compound, space group, system, theory, remark, γ_surf [J m-2]
L12 Pd3Sn, Pm-3m, (1 1 0) face, DFT-r2SCAN, -, 1.50
NaSrFeF6, P2_12_12_1, (1 0 1) face, DFT-PBEsol, perhaps lowered by a distortion, 0.42